Computed values

## aqueous cleavage of the Ti-N bond of Ti(OH)3-NHTi(OH)3 (a cluster model of the oxidised surface of a nitride of Ti) by HO2⁻ (keeping its O-O bond), plus 3 explicit H2O, etchant conc. 1 M, route beginning with attachment of the incoming group to the metal
r2SCAN-D4/SMD//B3LYP-D4 results
remark: this method missed its lab check; a lower path may exist; the metal has fewer neighbors than in many solids, so may react far more easily than its film; the metal may hold too few waters; ωB97M-V's barriers on metals are below measured ones; forms with a further bridge, which can be much lower, were left out
Gibbs energy barrier at 25 °C (largest rise from the reactants or any minimum reached first, even off the path): 31.4 kJ/mol
log10 of the Eyring rate per bond in s⁻¹ (25 °C, 1 mol/L of etchant): 7.3

## wurtzite-type AlN with strontium substituted on 8.33% and titanium on 8.33% of the cation sites, zero external stress, random alloy modelled by one Al<sub>40</sub>Sr<sub>4</sub>Ti<sub>4</sub>N<sub>48</sub> SQS
r2SCAN+rVV10 results
effective coordination number of N: 3.7
mean bond length of N: 1.907 Å

## interstitial oxygen just below the silicon-terminated (011) surface of IrSi, axes b < a < c, 1.3 O atoms/nm², most stable site 2.15 to 4.3 Å deep
BEEF-vdW on rescaled rev-vdW-DF2 geometries results
remark: the same calculation in rev-vdW-DF2 missed its lab check on pure metals; a whole plane shifted sideways, so it may depend on the slab's size
absorption energy (O taken from gaseous H2O minus H2, negative if exothermic): 2.45 eV
energy relative to O on the surface: 2.35 eV

## H interstitial in low-density amorphous InGaZnO<sub>4</sub> (4.75 g/cm³), charge -1, hydroxyl O bonded to In at 2.24, 2.25 and 2.26 Å, next O at 2.17 Å from H
r²SCAN results
remark: a learned potential made the glass; this method's wavenumbers just missed their lab check
harmonic O-H stretch wavenumber: 3561 cm-1
O-H bond length: 0.976 Å
Bader charge of H: 0.62 e

## bare GaAs(110), surface Ga atom (bonded to 3 As, and to C of the adsorbate; 0.1 Å below the adsorbate-free surface's top heavy atom) beside reacted ZnEt2 (split into C2H5Zn (on As) and C2H5 (on Ga)), coverage 0.74 per nm²
r2SCAN+rVV10 results
remark: other products may be lower
shortest bond length Ga-As: 2.46 Å
longest bond length Ga-As: 2.60 Å
bond length Ga-C (to the adsorbate): 1.98 Å

## MoO<sub>2</sub>F<sub>2</sub> + SiF<sub>2</sub> → MoO<sub>2</sub>(SiF<sub>3</sub>)F (insertion, gas phase)
PW6B95-D3(BJ)//ωB97X-D3(BJ) results
remark: the same calculation in ωB97M-V missed its lab check on transition metals' reaction enthalpies; a species has a lower, rearranged form
reaction enthalpy at 298 K: -153.8 kJ/mol

## amorphous indium gallium zinc oxide with an atomic ratio of In:Ga:Zn = 4:1:1, O atom (bonded to 2 In and 2 Ga; 2.84 Å from the defect) at an O vacancy holding one H (charge +1; as H on metal; the missing O was bonded to 2 In and 2 Ga; nearest metals Ga at 1.8 Å, Ga at 2.0 Å, In at 2.3 Å, In at 2.4 Å and Ga at 3.4 Å)
LAK on r2SCAN geometries results
remark: such values missed their lab check; a learned potential made the glass
quadrupole coupling C_Q of ¹⁷O: -2.31 MHz

## amorphous phase of Hf<sub>2</sub>Si<sub>2</sub>O<sub>5</sub>N<sub>2</sub>, reaction Hf-N + H2O → Hf-OH + H-N of one molecule with one Hf-N bond, at one 2.08 Å bond picked as typical, with the attacked Hf bonded to 5 O and 2 N, and the leaving N to 1 Si and 2 Hf at angles of 106° and 122° to the bond, in the product
r2SCAN+rVV10 results
remark: a learned potential made the glass; other bonds change too; the attacked bond doesn't fully break
Bader charge of the attacked Hf: 2.56 e
Bader charge of the leaving N: -1.77 e
Bader charge of the molecule's O: -1.33 e
Bader charge of the transferred H: 0.40 e